At the vdW-DF level, Sn2Ge2Si3 (space group R3m, no. 160) shows a calculated energy gap of 0.00 eV. At the vdW-DF-C09 level, Cs2HfBr5I (space group I4mm, no. 107) (+2% biaxial strain in the (110) plane, other dimensions held) shows a calculated energy gap of 2.72 eV. At the r2SCAN level, CaLa2Ag6 (space group P6/mmm, no. 191) (-2.4% uniaxial strain along [11-20]) shows a cell parameter along the c axis of 3.761 angstrom, a theoretical density of 7.286 g/cm³, an average nearest-neighbor distance of 2.900 angstrom, a minimum first-shell coordination distance d_min of Ca of 3.250 angstrom, a longest Ca–X distance (X = first-shell neighbor) of 3.761 angstrom and an average Poisson strain of 1.173 %. At the LDA level, KTlCdSnS4 (space group I222, no. 23) (remark: doubtful) shows a reciprocal of the direction-averaged inverse hole effective mass of 2.833 m₀.